amorphous SiO2 film surface with an areal OH density of 4.1/nm², tetrakis(dimethylamido)hafnium adsorbed on a full inhibitor layer of (dimethylamino)dimethyl(octyl)silane (bound by SiMe2(nOct)(NMe2) + H* → SiC10H23* + C2H7N; 2.8 per nm²), 1.45 nm² slab cell, gas phase at 10 Pa by transition-state theory on optB88-vdW//r2SCAN+rVV10 (remark: not checked against measurements; one patch of a glass that a learned potential made; the slab has a lower form; with estimated vibrations) → common logarithm of the fraction of sites occupied by the intact molecule at equilibrium at 250 °C, disregarding reactions -3.4
amorphous HfO2 film surface with an areal OH density of 6.7/nm², H2O adsorbed on a full inhibitor layer of pivalic acid (bound by tBuCOOH + OH* → C5H9O2* + H2O; 3.3 per nm²), 1.19 nm² slab cell, gas phase at 10 Pa by transition-state theory on HSE06-D3(BJ)//r2SCAN+rVV10 (remark: r2SCAN+rVV10 missed its lab check on layers' densities and losses; includes a rearrangement of the surface; one patch of a glass that a learned potential made) → common logarithm of the fraction of sites occupied by the intact molecule at equilibrium at 250 °C, disregarding reactions -4.7
clean (110) surface of tungsten, SiH2I2 adsorbed on a full inhibitor layer of butanethiol (bound by BuSH → C4H9S* + ½ H2; 6.1 per nm²), less one molecule per cell,, 1.48 nm² slab cell, gas phase at 10 Pa by transition-state theory on r2SCAN+rVV10 (remark: not checked against measurements; the reference layer relaxed to a lower form; with estimated vibrations) → common logarithm of the fraction of sites occupied by the intact molecule at equilibrium at 400 °C, disregarding reactions -10.8
bare Ru(0001), tetrakis(dimethylamido)hafnium adsorbed on a full inhibitor layer of butyltrihydroxysilane (bound by Si(nBu)(OH)3 → SiC4H11O3* + ½ H2; 5.1 per nm²), 1.57 nm² cell, gas at 10 Pa by transition-state theory on optB88-vdW//r2SCAN+rVV10 (remark: not checked against measurements; with estimated vibrations) → common logarithm of the fraction of sites occupied by the intact molecule at equilibrium at 250 °C, disregarding reactions -7.7
clean (111) surface of copper, bis(cyclopentadienyl)dimethylhafnium adsorbed on a full inhibitor layer of 3-hexyne (bound by hexyne → C6H9* + ½ H2; 2.7 per nm²), 1.48 nm² slab cell, gas phase at 10 Pa by transition-state theory on optB88-vdW//r2SCAN+rVV10 (remark: not checked against measurements; with estimated vibrations) → common logarithm of the fraction of sites occupied by the intact molecule at equilibrium at 250 °C, disregarding reactions -7.6
pristine (100) surface of TiN, bis(ethylcyclopentadienyl)ruthenium adsorbed on a full inhibitor layer of pentanenitrile (bound by BuCN → C5H8N* + ½ H2; 2.8 per nm²), 1.78 nm² slab cell, gas phase at 10 Pa by transition-state theory on r2SCAN+rVV10 (remark: not checked against measurements; with estimated vibrations) → common logarithm of the fraction of sites occupied by the intact molecule at equilibrium at 250 °C, disregarding reactions -6.9
non-crystalline RuO2 skin on Ru(0001) carrying 3.8 OH groups per nm² (native oxide of ruthenium, modelled), tricarbonyl(trimethylenemethane)ruthenium adsorbed on a full inhibitor layer of acetylacetone (enol) (bound by Hacac + OH* → C5H7O2* + H2O; 2.5 per nm²), less one molecule per cell,, 1.57 nm² slab cell, gas phase at 10 Pa by transition-state theory on optB88-vdW//r2SCAN+rVV10 (remark: not checked against measurements; its electronic state is in doubt; one patch of a glass that a learned potential made; with estimated vibrations) → common logarithm of the fraction of sites occupied by the intact molecule at equilibrium at 250 °C, disregarding reactions -4.3
amorphous Al2O3 film surface with an areal OH density of 7.2/nm², (cyclopentadienyl)indium adsorbed on a full inhibitor layer of (dimethylamino)trimethylsilane (bound by SiMe3(NMe2) + H* → SiC3H9* + C2H7N; 2.7 per nm²), less one molecule per cell,, 1.11 nm² slab cell, gas phase at 10 Pa by transition-state theory on rev-vdW-DF2//r2SCAN+rVV10 (remark: not checked against measurements; one patch of a glass that a learned potential made; the slab has a lower form; with estimated vibrations) → common logarithm of the fraction of sites occupied by the intact molecule at equilibrium at 250 °C, disregarding reactions -5.6
amorphous InGaZnO4 film surface with an areal OH density of 6.9/nm², bis(ethylcyclopentadienyl)ruthenium adsorbed on a full inhibitor layer of aniline (bound by aniline + OH* → C6H6N* + H2O; 4.3 per nm²), less one molecule per cell,, 1.16 nm² slab cell, gas phase at 10 Pa by transition-state theory on optB88-vdW//r2SCAN+rVV10 (remark: not checked against measurements; crowded by its periodic images; one patch of a glass that a learned potential made; the slab has a lower form; with estimated vibrations) → common logarithm of the fraction of sites occupied by the intact molecule at equilibrium at 250 °C, disregarding reactions -3.5
amorphous MoO3 with 4.1 OH/nm² (model of the native oxide on Mo), dimethylbis(methylcyclopentadienyl)hafnium adsorbed, 1.46 nm² slab cell, gas phase at 10 Pa by transition-state theory on rev-vdW-DF2//r2SCAN+rVV10 (remark: not checked against measurements; one patch of a glass that a learned potential made) → common logarithm of the fraction of sites occupied by the intact molecule at equilibrium at 250 °C, disregarding reactions -6.8
Mo(110) with a (2×1) overlayer of 0.5 ML O in threefold hollow sites, bis(ethylcyclopentadienyl)ruthenium adsorbed, 1.12 nm² slab cell, gas phase at 10 Pa by transition-state theory on r2SCAN+rVV10 (remark: not checked against measurements) → common logarithm of the fraction of sites occupied by the intact molecule at equilibrium at 250 °C, disregarding reactions -3.2
Si0.5Ge0.5(100), with OH on each dimer's Si and H on its Ge, on alternate sides of the row, bis(ethylcyclopentadienyl)ruthenium adsorbed on a full inhibitor layer of (dimethylamino)trimethylsilane (bound by SiMe3(NMe2) + H* → SiC3H9* + C2H7N; 3.3 per nm²), less one molecule per cell,, 1.22 nm² cell, gas at 10 Pa by transition-state theory on optB88-vdW//r2SCAN+rVV10 (remark: not checked against measurements; one random arrangement of the alloy; with estimated vibrations) → common logarithm of the fraction of sites occupied by the intact molecule at equilibrium at 250 °C, disregarding reactions -3.3